Simulation summary

Calculations on Ta$_{3}$Nb$_{2}$CN$_{4}$ in P-6m2 with SCAN yield a density of states N(E) averaged over approximately E$_{F}$ ± 0.2 eV of 0.288 states/eV per atom.